According to r2SCAN+rVV10, Te4V3 [P63/m] (remark: metallic, and in good metals electrons carry most of the heat) has a B/G of 1.39, a longitudinal sound velocity of 3.53 km/s, a transverse elastic wave velocity vt of 2.14 km/s, an average elastic wave velocity vm of 2.36 km/s, a Debye temperature TD of 238 K and a minimum lattice contribution to the thermal conductivity of 0.49 W/(m K).

According to r2SCAN shifted to the HSE06 gap, F6TiZn [R-3] has a RI at 589 nm (polarization ⊥ c) of 1.58 and a refractive index along the c axis at 589 nm of 1.59.

According to r²SCAN, AlAu5Mg4 [P4/mmm] has an Au 5d orbital occupancy per atom of 9.8, an EF-referenced center of mass of the occupied Au 5d partial DOS of -5.28 eV, an Al 3p orbital occupancy per atom of 2.6 and an EF-referenced center of mass of the occupied Al 3p partial DOS of -4.76 eV.

At the r²SCAN level, CsMgAsO4·6H2O [F-43m] shows a splitting of the top two valence bands of 0.00 eV.

According to r²SCAN, GaNi3Rh3 [R-3] has a V/N of 12.5 Å3/atom.

At the r²SCAN level, C6Mn2Y3 [P63/m] shows a net magnetic moment μ of 0.27 μB per atom.

According to r2SCAN+U, Fe2O12P3V [C2/c] has a hole effective mass perpendicular to the ab plane of 20 mₑ and an effective hole mass parallel to b of 41 mₑ.

According to r2SCAN+rVV10, C35H30BrFN4O4 [P1] has an E_above_hull of 239 meV per atom, an atomization energy per atom of 5.10 eV per atom and a crystallographic density Dx of 1.46 g/cc.

At the r²SCAN level, Co2TaAl [Fm-3m] shows a N(EF) of 0.19 per eV per atom.

At the r²SCAN level, Au6GaIn2 [P-3m1] shows a Ga NQCC (absolute value) of 49.6 MHz and a highest ν_NQR(Ga) of 24.8 MHz.

According to r²SCAN, Rh6SbSn3Sr [P-6m2] has an absorptive part of the interband relative permittivity at 0.5 eV of 49, an absorptive part of the interband relative permittivity at 0.75 eV of 40, an absorptive part of the interband relative permittivity at 1 eV of 28, an absorptive part of the interband relative permittivity at 1.25 eV of 30, an absorptive part of the interband relative permittivity at 1.5 eV of 26 and an absorptive part of the interband relative permittivity at 2 eV of 18.

According to r²SCAN, CeOs2 [Fd-3m] has a V/N of 18.2 Å3/atom.

According to r2SCAN+rVV10, AsO2 [P21/m] has a crystallographic density Dx of 4.29 g/cc.

At the r2SCAN+rVV10 level, CaLa2MgO [P4/mmm] shows an abs. cross section per particle volume (small sphere in water, 400–700 nm) of 32 μm²/μm³ and an abs. cross section per particle volume (small sphere in water, 700–1350 nm) of 6.9 μm²/μm³.

According to r2SCAN+U+rVV10 shifted to the HSE06 gap, Fr2KMoCl6 [Fm-3m] has a n∞ of 1.78, a clamped-ion dielectric permittivity ε(∞) of 3.18, a real refractive index (589 nm) of 1.82, a reciprocal dispersive power of 31, an E_onset (direct absorption, α = 1/μm) of 4.40 eV and a calculated blueshift of the absorption onset from the bandgap of 0.74 eV.

According to r²SCAN, IrMnNi2 [I-4m2] has a net magnetic moment μ of 0.00 μB per atom.

At the r²SCAN level, CoGaNb4 [P4/mcc] shows a plasma frequency of 2.52 eV, a r.m.s. Fermi speed of 2.13 ×10⁵ m/s, a bulk resistivity × electron mean free path of 19.0 ×10⁻¹⁶ Ω m², a lowest plasma frequency ωp of 2.44 eV, an ωp,max of 2.56 eV and a ρλ along the most favorable axis of 18.8 ×10⁻¹⁶ Ω m².

According to r²SCAN, Ag3GeF9 [C2/c] has a net magnetic moment μ of 0.00 μB per atom.

According to r²SCAN, CSe2Ti6 [C2/m] has a single-crystal elastic constant C46 of 13.6 GPa.

According to r2SCAN+rVV10 shifted to the HSE06 gap, Cs3Rb2KI6 [C2/m] has an E_onset (direct absorption, α = 1/μm) of 4.95 eV, a calculated blueshift of the absorption onset from the bandgap of 0.02 eV, an E_onset (direct absorption, α = 10/μm) of 5.54 eV, a coefficient of direct absorption for 589 nm light of 0.00 per μm and a η_max of an ideal 0.5 μm thick solar cell (direct transitions only) of 0.0 %.

At the HSE level, N2Np2Se [P-3m1] shows a calculated bandgap energy of 1.72 eV.

At the r²SCAN level, CdCr2S3Se [Imm2] shows a mean Bader atomic volume of cadmium of 20.3 Å^3, a mean Bader atomic volume of chromium of 10.2 Å^3, a mean Bader atomic volume of selenium of 27.2 Å^3 and a mean Bader atomic volume of sulfur of 24.4 Å^3.

According to r2SCAN+U, FO4PV [P-1] has a formation enthalpy of -2.58 eV per atom.

At the r2SCAN shifted to the HSE06 gap+SOC level, BiCaCl6K [P-31c] shows a n∞ of 1.82, a clamped-ion dielectric permittivity ε(∞) of 3.30, a real refractive index (589 nm) of 1.88, an optical birefringence (λ → ∞) of 0.033, a refractive-index anisotropy at 589 nm of 0.038 and a reciprocal dispersive power of 17.